We ran r2SCAN+SOC on the In-Sn-Pb compound In4Sn3Pb (space group No. 121) (remark: doubtful: it includes the strain energy of another functional's geometry) and found that its formation enthalpy is 0.1 eV per atom.
We ran PBE+U on Fe2RbP6O18 (space group No. 2) and found that its formation enthalpy is -2.5 eV per atom.